First-principles data

compound	space group	case	theory	result	experiment
Ag2In2SiSe6	Cc	-	r2SCAN+rVV10	mass per unit volume 5.57 g/cc; formation energy with respect to competing phases -19 meV per atom; E_coh 3.48 eV per atom	density = 5.5941 g/cm³ (monoclinic, calculated from X-ray cell)
HfFeP	#62	spin-paired calculation	r2SCAN+rVV10	mass per unit volume 11.03 g/cc; E_coh 6.01 eV per atom; DOS at the Fermi level 0.718 per eV per atom	-
Sc8Cu4Ga32S	P4/mmm	no spin	DFT (r2SCAN)	mass per unit volume 6.34 g/cc; E_coh 3.49 eV per atom; DOS at the Fermi level 0.339 per eV per atom	-
ZrMoCr	#74	-	DFT (r2SCAN)	mass per unit volume 7.71 g/cc; formation energy with respect to competing phases 71 meV per atom; E_coh 4.93 eV per atom; DOS at the Fermi level 0.55 per eV per atom	-
HfSnS₃	#62	-	r2SCAN+rVV10	mass per unit volume 5.52 g/cc; formation energy with respect to competing phases -12 meV per atom; E_coh 5.18 eV per atom	density = 5.578 g/cm³ (orthorhombic, calculated from X-ray cell)
Ba₃Sr₂Ca₄Mg₃Si₆O₂₄	#143	-	DFT (r2SCAN)	mass per unit volume 4.29 g/cc; formation energy with respect to competing phases 5 meV per atom; E_coh 6.10 eV per atom	-
lutetium(III) oxide	#206	-	DFT (r2SCAN)	mass per unit volume 9.51 g/cc; formation energy with respect to competing phases -601 meV per atom; E_coh 7.30 eV per atom	density = 9.41 g/cm³ (cubic, 298 K)
Ag₂₆HgF₂₇	#225	-	DFT (r2SCAN)	mass per unit volume 7.24 g/cc; formation energy with respect to competing phases 27 meV per atom; E_coh 2.96 eV per atom; DOS at the Fermi level 0.04 per eV per atom	-
BaLaAuS3	Pnma	-	DFT (r2SCAN)	mass per unit volume 5.40 g/cc; formation energy with respect to competing phases 114 meV per atom; E_coh 4.84 eV per atom	-
AgSn₈W₇O₃₂	#1	-	DFT (r2SCAN)	mass per unit volume 7.26 g/cc; formation energy with respect to competing phases 138 meV per atom; E_coh 5.53 eV per atom	-
Hf₂ZnN	#63	-	DFT (r2SCAN)	mass per unit volume 12.13 g/cc; formation energy with respect to competing phases 40 meV per atom; E_coh 5.89 eV per atom; DOS at the Fermi level 0.39 per eV per atom	-
HgP	C2/m	-	DFT (r2SCAN)	mass per unit volume 7.73 g/cc; formation energy with respect to competing phases 89 meV per atom	-
TmAsO₄	#141	-	DFT (r2SCAN)	mass per unit volume 6.77 g/cc; formation energy with respect to competing phases -278 meV per atom	-
Ni₂₀Al₃B₆	#225	-	DFT (r2SCAN)	mass per unit volume 7.84 g/cc; formation energy with respect to competing phases -18 meV per atom; E_coh 5.26 eV per atom; DOS at the Fermi level 0.44 per eV per atom	-
alpha-FeB₂O₄	-	-	DFT (r2SCAN)	mass per unit volume 4.11 g/cc; formation energy with respect to competing phases 61 meV per atom; E_coh 6.20 eV per atom	-
ZnAl₂Se₂S₂	#5	-	r2SCAN+rVV10	mass per unit volume 3.66 g/cc; formation energy with respect to competing phases 18 meV per atom; E_coh 4.04 eV per atom	-
Th₅Pd₂	#15	-	DFT (LDA)	mass per unit volume 12.18 g/cc; formation energy with respect to competing phases 70 meV per atom; DOS at the Fermi level 1.16 per eV per atom	-
Mo₂PtAs	#12	-	DFT (r2SCAN)	mass per unit volume 12.42 g/cc; formation energy with respect to competing phases 264 meV per atom; E_coh 5.03 eV per atom; DOS at the Fermi level 0.64 per eV per atom	-
YNi₃Sn₂	#191	-	DFT (r2SCAN)	mass per unit volume 8.04 g/cc; formation energy with respect to competing phases 123 meV per atom; E_coh 4.40 eV per atom; DOS at the Fermi level 0.74 per eV per atom	-
NaAg₅In₇	#44	-	DFT (r2SCAN)	mass per unit volume 7.94 g/cc; formation energy with respect to competing phases 21 meV per atom; E_coh 2.56 eV per atom; DOS at the Fermi level 0.30 per eV per atom	-
Ti₃Ir₃Al₂	#160	-	DFT-PBEsol	mass per unit volume 11.21 g/cc; formation energy with respect to competing phases 46 meV per atom; DOS at the Fermi level 0.32 per eV per atom	-
Zr₂Be₂In	#127	-	DFT (r2SCAN)	mass per unit volume 6.26 g/cc; formation energy with respect to competing phases -24 meV per atom; E_coh 4.62 eV per atom; DOS at the Fermi level 0.44 per eV per atom	-
Co₁₆Si₁₅As	#225	-	DFT (r2SCAN)	mass per unit volume 6.97 g/cc; formation energy with respect to competing phases 194 meV per atom; E_coh 4.91 eV per atom; DOS at the Fermi level 0.25 per eV per atom	-
wadeite-type Rb₂TiSi₃O₉	-	-	DFT (r2SCAN)	mass per unit volume 3.60 g/cc; formation energy with respect to competing phases -36 meV per atom; E_coh 6.02 eV per atom	-